Calculated properties

| crystal | system | method | remark | result |
|---|---|---|---|---|
| bare (-111) surface of monoclinic HfO2 | F atom (in F3S; bonded to S, and to Hf of the surface; F-S 1.86 Å, F-surface Hf 2.26 Å) of reacted SF4 (split into F3S (on Hf and O) and F (on Hf)), adsorbed at a surface density of 0.76 × 10¹⁴ per cm² | HSE06 ΔSCF on r²SCAN+rVV10 geometries | its lab check passed, but had no case like this; other products may be lower | EB(F 1s) (adsorbate-free surface E_vac = 0, calibrated to one experimental line) 690.61 eV |
| clean W(110) surface | F atom (in F3W; bonded to W, and to W of the surface; one of 2 alike) of the adsorbed product of the step WF4* → WF3* + F* (earlier: WF6 dissociates at its bond to F, then the fragment gives F to the face), adsorbed at a surface density of 0.88 × 10¹⁴ per cm² | PBEsol ΔSCF on r²SCAN+rVV10 geometries | its lab check passed, but had no case like this; the product may have lower forms | F 1s core-level binding energy relative to EF (calibrated against one experimental peak) 684.75 eV |